DFT results

Compound  Symmetry  Theory  365 nm k value of the film  n (film, λ = 365 nm)
Sm2Ho3Si4  P21/c  r2SCAN, with independent particles  2.08  2.61